Simulation summary

formula, symmetry, system, method, density of states within about 0.4 eV of the Fermi energy [states/eV per atom]
MgY₂Ge₂, P4/mbm, "Si_Ge defect, doped with 12.5% silicon", PBEsol, 0.333